Computed values

Task: estimate the PET-OMAD-S (machine-learned potential) result for La1 Mg2 Zn4 (I4/mmm, tetragonal).
Answer: lowest Γ-point phonon frequency excluding acoustic modes (imaginary reported as negative) 29.00 cm^-1

Q: What does MACE-MPA-0 (machine-learned potential) give for ordered Cd$_{0.5}$Zn$_{0.5}$Se (Pmc2$_{1}$, orthorhombic)?
A: The lowest Γ-point phonon frequency excluding acoustic modes (imaginary reported as negative) is 35.59 cm^-1.

Q: What does r²SCAN give for ordered Ga$_{0.2}$Al$_{0.8}$P$_{0.8}$Sb$_{0.2}$ (R3m, rhombohedral)?
A: The lowest Γ-point phonon frequency excluding acoustic modes (imaginary reported as negative) is 49.59 cm^-1.

Task: estimate the r²SCAN result for AgLi2AsS4 (I-42m).
Answer: lowest Γ-point phonon frequency excluding acoustic modes (imaginary reported as negative) 51.45 cm^-1, orientationally averaged electronic relative permittivity ε$_{r}$,∞ 5.342, mean phonon thermal conductivity κ$_{ph}$ at a temperature of 300 K 1.659 W/m·K, κ$_{lat}$ ⊥ c at room temperature 1.767 W/m·K, average κ$_{L}$ at room temperature (isotopically pure) 1.668 W/m·K and direction-averaged n(0) 2.311

Q: What does HSE give for ordered Cd$_{1.5}$Hg$_{0.5}$MnTe$_{3}$ (P3m1, trigonal) (in the unit cell of Cd$_{3}$HgZn$_{2}$Te$_{6}$)?
A: The lowest Γ-point phonon frequency excluding acoustic modes (imaginary reported as negative) is 16.93 cm^-1.

Task: estimate the r²SCAN result for Co3 Cu1 Ta2 (R$\bar{3}$m, rhombohedral) (under +6.75% shear between [0001] and [1$\bar{1}$00]).
Answer: lowest Γ-point phonon frequency excluding acoustic modes (imaginary reported as negative) -79.69 cm^-1

Task: estimate the optB88-vdW result for Pt1 Si2 (Pnnm, orthorhombic).
Answer: lowest Γ-point phonon frequency excluding acoustic modes (imaginary reported as negative) 91.84 cm^-1

Task: estimate the GGA-PBEsol result for ordered CdSe$_{0.375}$Te$_{0.625}$ (P3m1, trigonal).
Answer: lowest Γ-point phonon frequency excluding acoustic modes (imaginary reported as negative) 14.85 cm^-1, mean phonon thermal conductivity κ$_{ph}$ at a temperature of 300 K 3.171 W/m·K, κ$_{lat}$ ⊥ c at room temperature 3.276 W/m·K, κ$_{L}$ along the c axis at room temperature 2.962 W/m·K and average κ$_{L}$ at room temperature (isotopically pure) 3.209 W/m·K

Task: estimate the GGA-PBEsol result for 4H-elemental silver (P6$_{3}$/mmc, hexagonal) (uniaxial [11$\bar{2}$0] strain of +2.4%).
Answer: lowest Γ-point phonon frequency excluding acoustic modes (imaginary reported as negative) 51.66 cm^-1

Task: estimate the r²SCAN result for Ag2 Ga3 Ta1 (P4mm, tetragonal) (in the unit cell of TaAg$_{2}$Al$_{3}$).
Answer: lowest Γ-point phonon frequency excluding acoustic modes (imaginary reported as negative) 20.09 cm^-1

Q: What does r²SCAN give for Ca3 I2 Mg1 P1 Sb1 (Pm, monoclinic)?
A: The lowest Γ-point phonon frequency excluding acoustic modes (imaginary reported as negative) is 47.34 cm^-1.

Q: What does MACE-MPA-0 (machine-learned potential) give for Mo1 N3 Sc1 (Ama2, orthorhombic) (ε$_{biax}$ = +4.5% in the (100) plane)?
A: The lowest Γ-point phonon frequency excluding acoustic modes (imaginary reported as negative) is -92.59 cm^-1.

Task: estimate the MACE-MPA-0 (machine-learned potential) result for N1 V1 W1 (P31m, trigonal).
Answer: lowest Γ-point phonon frequency excluding acoustic modes (imaginary reported as negative) 56.27 cm^-1

Q: What does SevenNet-0 (machine-learned potential) give for Ac2 H4 S2 Sr1 (I4/mmm, tetragonal)?
A: The lowest Γ-point phonon frequency excluding acoustic modes (imaginary reported as negative) is 59.92 cm^-1.

Q: What does r²SCAN give for BaCaTe2 (R3m)?
A: The lowest Γ-point phonon frequency excluding acoustic modes (imaginary reported as negative) is 75.50 cm^-1, the orientationally averaged electronic relative permittivity ε$_{r}$,∞ is 5.653, the direction-averaged n(0) is 2.378 and the linear birefringence (e-ray index minus o-ray index) is 0.120.

Task: estimate the r²SCAN result for TiO2-II (Pbcn) (-1.5% biaxial strain in the (001) plane, other dimensions held).
Answer: lowest Γ-point phonon frequency excluding acoustic modes (imaginary reported as negative) 162.8 cm^-1, orientationally averaged electronic relative permittivity ε$_{r}$,∞ 6.695 and direction-averaged n(0) 2.587
In experiments on unstrained TiO2 (phase not stated), the refractive index is 2.71 (polymorph). In experiments on unstrained TiO2 (rutile, P42/mnm), the electronic permittivity is 7.37 (weighted mean over directions).